DFT results

When the Cu2GaMg3Y3(10-10) surface [No. 189] (12.9 Å film) is calculated with HSE06 hybrid DFT, the D(E) averaged from about 0.2 eV below to about 0.2 eV above EF is 0.536 states/eV per atom.
When the CoNi5(11-20) surface [No. 187] (3.7 Å film) is calculated with r2SCAN meta-GGA, the surface energy is 2.46 J/m².
We ran HISS+SOC on the AlGa3PSb3(11-20) surface [No. 156] (10.5 Å film) (remark: doubtful: this k-mesh is coarse for a metal) and found that its IP is 5.16 eV.
When the AlAuS2(010) surface [No. 13] (3.5 Å film) is calculated with DFT (PBEsol), the EA is 3.58 eV.
When B3BrCl2O9Sn6 [No. 146] is calculated with MGGAC, the hole eff. mass (directional harmonic avg.) is 1.003 m0.
We ran LDA+U on the O4TiV(010) surface [No. 44] (5.6 Å film) and found that its maximum spin magnetic moment on a single atom is 0.755 μ_B.
We ran DFT (PBEsol) on Pb4SSeTe2 [No. 99] and found that its volume is 30.4 Å³ per atom.
We ran HSE06+D3(BJ) on the Br_Te defect in Se3TeZn4 [No. 25] (1 in 4) and found that its computed maximum gap around the Fermi energy is 1.921 eV and its computed energy separation between the highest filled and lowest empty states is 0.000 eV.
We ran r2SCAN meta-GGA on the (101) surface of WRh [P4/mmm] (6.7 Å film) and found that its mean nearest-neighbour distance is 2.678 angstrom, its distance between the top and bottom atomic planes of the slab is 4.384 angstrom and its minimum atomic pair distance r_min is 2.671 angstrom.
We ran r2SCAN+rVV10 on the MnNiSn(110) surface [No. 216] (6.1 Å film) and found that its D(E) averaged from about 0.2 eV below to about 0.2 eV above EF is 0.487 states/eV per atom and its maximum spin magnetic moment on a single atom is 4.155 μ_B.
When the Hf_Y defect in CuSe2Y [No. 14] (1 in 8) is calculated with PET-MAD-S 1.6 (machine-learned potential), the substitution energy E_sub is 2.30 eV.
When the β-BiCsS2(001) surface (7.2 Å film) is calculated with HSE06 hybrid DFT, the surface energy is 0.17 J/m².